{"compound": "Mg₂Zn₂SnGe₃O₁₂", "space_group": "R3, No. 146", "method": "rigid-ion Morse (force field)", "bulk modulus B_0 [GPa]": 177}
{"compound": "ScIn3O6", "space_group": "Pc", "method": "PBEsol", "remark": "doubtful: it includes the strain energy of another functional's geometry", "formation energy per atom [eV per atom]": -2.09}
{"compound": "matlockite-type SrFCl", "method": "HSE06@PBE", "calculated energy band gap [eV]": 7.34}
{"compound": "(100) T′-lanthanum cuprate surface", "space_group": "I4/mmm, No. 139", "system": "7.9 Å thin film", "method": "PET-OMat-S (machine-learned potential)", "E_surf [J/m²]": 0.89}
{"compound": "AlP (aluminium phosphide)", "space_group": "I-4m2, No. 119", "system": "point defect Pb_Al, (001)-oriented, in-plane biaxial strain of -2%, 1 of 16 sites doped", "method": "vdW-DF-C09", "remark": "doubtful: the moment doesn't fit the electron count, so bands are partly filled on this k-mesh", "total magnetization of the cell [μ_B]": 0.778, "largest on-site spin moment [μ_B]": 0.102}
{"compound": "SrSi", "system": "(100) film, about 9 Å thick, with Ca for the outermost Sr", "method": "PBE", "electronic DOS in a window of about ±0.2 eV centered on the Fermi energy [states/eV per atom]": 0.753}
{"compound": "CdGeP₂ (cadmium germanium phosphide)", "space_group": "R3m, No. 160", "system": "point defect In_Ge, sublattice concentration 1/7", "method": "PBEsol", "unit cell dimension a [angstrom]": 3.999, "lattice parameter c [angstrom]": 19.83, "average distance from the dopant site to its 4 nearest neighbors [angstrom]": 2.594, "relative change in mean atomic volume [%]": 0.750}
{"compound": "(10-10) CoAg surface", "space_group": "R-3m, No. 166", "system": "5.5 Å thin film", "method": "PBE", "E_surf [J/m²]": 1.06}
{"compound": "In₄AlP₅", "space_group": "R3m, No. 160", "method": "PBE", "harmonic average of the effective mass of holes over crystal directions [mₑ]": 0.160}
{"compound": "YTh", "space_group": "P4/mmm, No. 123", "method": "optB88-vdW", "calculated energy band gap [eV]": 0.00}
{"compound": "CaCdI4", "space_group": "P2/m", "system": "sheet, 1 layer", "method": "PBE+D3", "CBM effective mass [mₑ]": 0.42}
{"compound": "BiSbIBr₅", "system": "freestanding sheet", "method": "PBE", "remark": "doubtful", "ionization potential [eV]": 6.81}